With r²SCAN, we obtain for Pb3ZnSTeSe2 [Amm2] a calculated band-gap energy of 0.72 eV.